Relaxed structures from a DFT study of the reaction H2* + I* → HI* + H* on Al-terminated Al3Ti(110) precovered with 6.4 I per nm²

They can include metastable forms and reference structures, such as a clean host or a free molecule. Learned potentials proposed many of the starting structures, and made any amorphous part.

A slab (Al66I9Ti18), relaxed in rev-vdW-DF2 with the first 48 atoms held:
93
Lattice="10.842 0 0 -2.7105 12.9145 0 0 0 25" pbc="T T F"
Al 1.355 2.152 6
Al 4.066 2.152 6
Al 6.776 2.152 6
Al 9.487 2.152 6
Al -1.355 6.457 6
Al 1.355 6.457 6
Al 4.066 6.457 6
Al 6.776 6.457 6
Al -1.355 10.762 6
Al 1.355 10.762 6
Al 4.066 10.762 6
Al 6.776 10.762 6
Al 0 0 7.355
Ti 2.711 0 7.355
Al 5.421 0 7.355
Ti 8.132 0 7.355
Ti 0 4.305 7.355
Al 2.71 4.305 7.355
Ti 5.421 4.305 7.355
Al 8.132 4.305 7.355
Al 0 8.61 7.355
Ti 2.711 8.61 7.355
Al 5.421 8.61 7.355
Ti 8.131 8.61 7.355
Al 1.355 2.152 8.71
Al 4.066 2.152 8.71
Al 6.776 2.152 8.71
Al 9.487 2.152 8.71
Al -1.355 6.457 8.71
Al 1.355 6.457 8.71
Al 4.066 6.457 8.71
Al 6.776 6.457 8.71
Al -1.355 10.762 8.71
Al 1.355 10.762 8.71
Al 4.066 10.762 8.71
Al 6.776 10.762 8.71
Ti 0 0 10.066
Al 2.711 0 10.066
Ti 5.421 0 10.066
Al 8.132 0 10.066
Al 0 4.305 10.066
Ti 2.71 4.305 10.066
Al 5.421 4.305 10.066
Ti 8.132 4.305 10.066
Ti 0 8.61 10.066
Al 2.711 8.61 10.066
Ti 5.421 8.61 10.066
Al 8.131 8.61 10.066
Al 1.385 2.123 11.408
Al 9.51 2.137 11.411
Al 6.774 2.159 11.368
Al 1.334 6.458 11.374
Al 4.049 6.459 11.374
Al 9.476 6.478 11.378
Al -1.351 10.739 11.39
Al 1.338 10.736 11.38
Al 4.056 10.764 11.38
Al 6.785 10.774 11.364
Al 4.06 2.136 11.545
Al 6.772 6.494 11.592
Ti 8.09 0.052 12.726
Ti 5.423 4.299 12.749
Ti -0.028 12.85 12.741
Ti 0.009 4.275 12.835
Al 8.163 4.293 12.828
Ti 2.741 8.623 12.846
Ti 8.126 8.694 12.794
Al 5.421 8.785 12.823
Al 10.816 0.04 12.926
Al 2.699 4.285 12.873
Al -0.009 8.596 12.916
Al 2.696 12.893 12.873
Al 4.353 6.433 13.947
Al 6.691 2.182 14.015
Al 1.454 6.474 13.982
Al 9.301 6.479 13.958
Al 1.282 2.157 14.109
Al 1.34 10.719 14.069
Al -1.379 10.779 14.111
Al 4.023 10.837 14.08
Al 6.77 10.867 14.063
Al 9.378 2.124 14.153
Al 6.707 5.142 14.888
Al 4.273 3.481 14.96
I 3.395 0.873 15.414
I 7.468 7.717 15.678
I 3.168 7.796 15.947
I -0.037 5.427 15.967
I -0.203 1.512 16.499
I -0.034 10.205 16.518
I 5.373 11.072 16.479
I 7.41 3.805 17.005
I 3.446 4.148 17.308
